[r2SCAN] monoclinic PdPtOCl2 in C2/c: calculated Eg (direct) = 1.125 eV
[HSE06] trigonal SrTa2O6 in P-31m: calculated Eg (direct) = 6.042 eV [observed: SrTa2O6 (orthorhombic, Pnma): band gap 4.4 eV]
[HSE06] SiC2N4 in Pn-3m, +3.6% biaxial strain in the (111) plane: calculated Eg (direct) = 5.594 eV, median optical transition energy = 8.054 eV, average of the two in-plane principal stresses (tension taken as positive) = 2.848 GPa
[PBEsol] monoclinic Cs2TiF2Br4 in C2/m: calculated Eg (direct) = 1.549 eV
[HSE06] Th4N2Bi2SO in C222, +1% biaxial strain in the (100) plane: calculated Eg (direct) = 0.607 eV, energy difference ΔE with respect to the unstrained lattice = 2.307 meV per atom, average of the two in-plane principal stresses (tension taken as positive) = 1.649 GPa
[HSE06+D3] monoclinic benzene (C6H6) in P21/c, at 2 GPa: calculated Eg (direct) = 5.251 eV
[WC] tetragonal CsKNa2Mg4Bi4 in I4mm: calculated Eg (direct) = 0.242 eV
[vdW-DF-C09] monoclinic Sn2S3Se in C2/m, +2% biaxial strain in the (001) plane, other dimensions held: calculated Eg (direct) = 0.941 eV
[HSE06] ZnSnGePAs in P1, +2% biaxial strain in the (001) plane, other dimensions held: calculated Eg (direct) = 0.623 eV
[MS-B86bl] BaOsGeO6 in P312, +2.4% shear strain between [1-100] and [11-20] (remark: doubtful: the gap is so narrow that the bands may be crossed or inverted): calculated Eg (direct) = 0.230 eV
[r2SCAN+rVV10] orthorhombic Ge4SeTe3 in Pmc21, -1.5% biaxial strain in the (001) plane: calculated Eg (direct) = 0.439 eV
[AM05] BaNiO3 in P63mc, +0.75% biaxial strain in the (0001) plane: calculated Eg (direct) = 1.163 eV